At the r2SCAN level, LaAu (Cmcm) shows an electrical resistivity at 300 K of 24.1 uOhm cm.

According to r2SCAN, Sc<sub>2</sub>TcCu (P4/mmm) has an electrical resistivity at 300 K of 17.9 uOhm cm.

According to PBEsol, YbPb (P4/mmm) has an electrical resistivity at 300 K of 13.4 uOhm cm.

According to r2SCAN, Th<sub>2</sub>PbBiPo<sub>2</sub> (P-4m2) has an electrical resistivity at 300 K of 17.9 uOhm cm.

At the r2SCAN level, CsRh2P2 (I4/mmm) shows an electrical resistivity at 300 K of 19.9 uOhm cm.

At the PBEsol level, BaCuGe (P6<sub>3</sub>/mmc) shows an electrical resistivity at 300 K of 35.2 uOhm cm.

At the PBEsol level, CsLa<sub>2</sub>Te<sub>3</sub> (P-3m1) shows an electrical resistivity at 300 K of 78.2 uOhm cm.

According to r2SCAN, SrIn<sub>2</sub> (P6<sub>3</sub>/mmc) has an electrical resistivity at 300 K of 43.0 uOhm cm.

According to PBEsol, L12 TaRh<sub>3</sub> has an electrical resistivity at 300 K of 8.1 uOhm cm.

At the r2SCAN level, Ni<sub>5</sub>Be<sub>3</sub>Si<sub>4</sub> (R-3m) shows an electrical resistivity at 300 K of 9.0 uOhm cm.

At the PBEsol level, Ni<sub>3</sub>InSnSe<sub>2</sub> (R-3m) shows an electrical resistivity at 300 K of 36.8 uOhm cm.

According to r2SCAN, LiNi<sub>2</sub>Al<sub>4</sub> (P4/mmm) has an electrical resistivity at 300 K of 6.0 uOhm cm.

According to PBEsol, ε-NiIn (P6/mmm) has an electrical resistivity at 300 K of 8.0 uOhm cm.

According to r2SCAN, MgPt<sub>5</sub>As (P4/mmm) has an electrical resistivity at 300 K of 15.3 uOhm cm.

According to PBEsol, TaIr<sub>2</sub>Zn (I4/mmm) has an electrical resistivity at 300 K of 9.1 uOhm cm.

At the r2SCAN level, Ti<sub>4</sub>InB<sub>2</sub>C<sub>2</sub> (R3m) shows an electrical resistivity at 300 K of 14.5 uOhm cm.